Computed values

Task: estimate the r2SCAN+rVV10 result for the reaction O-AlEt2* + O3 → O-AlEt(OOOEt)* (oxidant's insertion; following O-H* + AlEt3 → O-AlEt2* + C2H6; the grafted Al is bonded to one O and one OH of the surface) on α-cristobalite SiO2(101) with single silanols (one OH per surface Si) at 4.9 per nm² (lateral cell area of 1.63 nm²) (remark: its electronic state is in doubt).
Answer: zero-point vibrational contribution to the energy of the activated complex, relative to the separated reactants -0.02 eV